## (1 0 1)-oriented Ag1 Bi1 F4 surface (P4/mmm, no. 123), 13.0 Å slab
optB86b-vdW results
remark: doubtful: it includes the strain energy of another functional's geometry
surface energy σ: 0.4 J m-2

## (11-20)-oriented C2 In1 Nb4 Se1 surface (P-6m2, no. 187), 4.8 Å slab
HSE06 results
remark: doubtful: it includes the strain energy of another functional's geometry
surface energy σ: 2.0 J m-2

## (1 1 0)-oriented Ag1 La1 Zn2 surface (Fm-3m, no. 225), 7.2 Å slab
TM results
remark: doubtful: it includes the strain energy of another functional's geometry
surface energy σ: 1.1 J m-2

## (11-20)-oriented Ag1 In3 La2 surface (P3m1, no. 156), 9.8 Å slab
PET-OMAD-S (machine-learned potential) results
surface energy σ: 0.9 J m-2

## (1 1 1)-oriented Ga2 Mg6 N1 surface (Fm-3m, no. 225), 9.9 Å slab
r2SCAN results
surface energy σ: 0.8 J m-2

## (11-20)-oriented ordered Mg0.4Cd0.6S0.6Te0.4 surface (R3m, no. 160), 6.4 Å slab
SCAN+rVV10 results
remark: doubtful: it includes the strain energy of another functional's geometry
surface energy σ: 0.5 J m-2

## (0 0 1)-oriented Cu8 Pt2 Rh1 surface (C2/m, no. 12), 11.1 Å slab
PBEsol results
surface energy σ: 2.1 J m-2

## Sc2CoAs (Amm2), (110) surface, 7.8 Å film
PBEsol results
surface energy σ: 1.3 J m-2

## (1 1 0)-oriented Ag1 Au1 Zr2 surface (P4/mmm, no. 123), 4.3 Å slab
WC results
remark: doubtful: it includes the strain energy of another functional's geometry
surface energy σ: 1.7 J m-2

## (11-20)-oriented Fe1 La1 surface (R-3m, no. 166), 3.9 Å slab
PBEsol results
surface energy σ: 1.2 J m-2

## (1 0 0)-oriented P1 Se1 Ti1 surface (Immm, no. 71), 10.0 Å slab
HSE06 results
remark: doubtful: it includes the strain energy of another functional's geometry
surface energy σ: 1.2 J m-2

## (10-11)-oriented La2 Pd6 Sn1 surface (P-3m1, no. 164), 15.4 Å slab
mBEEF results
remark: doubtful: it includes the strain energy of another functional's geometry
surface energy σ: 1.0 J m-2

## ScPd4Ga2Al (R-3m), (10-10) surface, 5.1 Å film
PBEsol results
surface energy σ: 1.4 J m-2

## (1 0 1)-oriented Ba1 Ge4 Pd4 surface (I4/m, no. 87), 8.3 Å slab
PBEsol results
surface energy σ: 0.9 J m-2

## (1 1 0)-oriented α-LiBi surface, 21.3 Å slab
optB86b-vdW results
remark: doubtful: it includes the strain energy of another functional's geometry
surface energy σ: 0.5 J m-2

## (0 1 0)-oriented B4 Mo2 Nb1 V1 surface (Amm2, no. 38), 6.3 Å slab
MACE-MPA-0 (machine-learned potential) results
surface energy σ: 3.3 J m-2

## (0001)-oriented Sn2 V1 surface (P6_422, no. 181), 4.9 Å slab
PBEsol results
surface energy σ: 1.0 J m-2

## (1 0 0)-oriented In1 N1 O1 Zn1 surface (Pca2_1, no. 29), 8.8 Å slab
r2SCAN results
surface energy σ: 1.2 J m-2

## (1 0 0)-oriented Ga1 In5 Y6 surface (Cmmm, no. 65), 7.8 Å slab
vdW-DF3-opt2 results
remark: doubtful: it includes the strain energy of another functional's geometry
surface energy σ: 1.1 J m-2

## CrRu3 (Imm2), (100) surface, 5.3 Å film
HSE06 results
remark: doubtful: it includes the strain energy of another functional's geometry
surface energy σ: 3.3 J m-2

## In5Te2Se2S (R3m), (11-20) surface, 8.3 Å film
SG4 results
remark: doubtful: it includes the strain energy of another functional's geometry
surface energy σ: 0.3 J m-2

## (1 0 0)-oriented Cu1 S2 Y1 surface (Pnma, no. 62), 19.9 Å slab
HSE06 results
surface energy σ: 0.5 J m-2

## (1 1 0)-oriented Ag1 Au1 Mn1 surface (I4mm, no. 107), 7.1 Å slab
HSE06 results
remark: doubtful: it includes the strain energy of another functional's geometry
surface energy σ: 0.9 J m-2

## (1 1 0)-oriented P1 Pt1 Ru1 surface (F-43m, no. 216), 7.8 Å slab
LDA results
remark: doubtful: it includes the strain energy of another functional's geometry
surface energy σ: 2.1 J m-2

## (11-20)-oriented Au1 Cs1 F6 surface (R-3m, no. 166), 8.1 Å slab
PET-MAD-S 1.6 (machine-learned potential) results
surface energy σ: 0.1 J m-2

## Ti2Co3Al2 (R3m), (11-20) surface, 4.1 Å film
PBEsol results
surface energy σ: 2.0 J m-2

## (1 0 0)-oriented Ag2 Sr1 Te2 surface (I4/mmm, no. 139), 8.4 Å slab
PET-OMAD-S (machine-learned potential) results
surface energy σ: 0.6 J m-2

## (0 0 1)-oriented Au1 Zr8 surface (I4/mmm, no. 139), 6.3 Å slab
MACE-MPA-0 (machine-learned potential) results
surface energy σ: 1.5 J m-2

## (1 1 0)-oriented Au1 Ca2 Ga1 surface (P4/mmm, no. 123), 10.1 Å slab
r2SCAN results
surface energy σ: 0.7 J m-2

## CsHO (Pnma), (100) surface, 8.8 Å film
r2SCAN results
surface energy σ: 0.2 J m-2

## (1 0 0)-oriented Al1 Ca1 Cu1 surface (I4/mmm, no. 139), 6.5 Å slab
HSE06 results
remark: doubtful: it includes the strain energy of another functional's geometry
surface energy σ: 0.9 J m-2

## (1 1 0)-oriented As1 Mg1 Pt1 surface (F-43m, no. 216), 6.4 Å slab
LDA results
remark: doubtful: it includes the strain energy of another functional's geometry
surface energy σ: 1.2 J m-2